According to HSE06@PBE, MgLi₂C₂O₆ (No. 148) has a calculated minimum direct band gap of 7.357 eV.
According to HSE06, GeHfO₃ (No. 221) has a calculated minimum direct band gap of 2.902 eV.
According to HLE17, carbon diselenide (CSe₂) (No. 136) (under an applied pressure of 1.5 GPa) has a calculated minimum direct band gap of 2.148 eV.
According to HSE06, NiK₂H₄ (No. 139) has a calculated minimum direct band gap of 3.137 eV.